{"formula": "CsRb5Te3", "sg": "Pnma, no. 62", "xc": "HSEsol", "volume [Å³/atom]": 45.6}
{"formula": "Mg2Hf3Ta2N8H2", "sg": "R-3m, no. 166", "xc": "r2SCAN", "volume [Å³/atom]": 10.5}
{"formula": "Y4RhPt6Ge6", "sg": "Im-3m", "xc": "r2SCAN", "volume [Å³/atom]": 17.9}
{"formula": "Sc2ZrO5", "sg": "P1, no. 1", "case": "no spin", "xc": "r2SCAN+rVV10", "volume [Å³/atom]": 11.9}
{"formula": "Mg7Mn5V4O16", "sg": "R3m, no. 160", "xc": "r2SCAN+U", "volume [Å³/atom]": 10.0}
{"formula": "Bi3NbO5", "sg": "Pmn21, no. 31", "xc": "r2SCAN+rVV10", "volume [Å³/atom]": 17.3}
{"formula": "TiGeRuO6", "sg": "P21/c, no. 14", "xc": "r2SCAN+U", "volume [Å³/atom]": 10.2}
{"formula": "La2MnN4", "sg": "Pnma, no. 62", "xc": "r2SCAN", "volume [Å³/atom]": 14.3}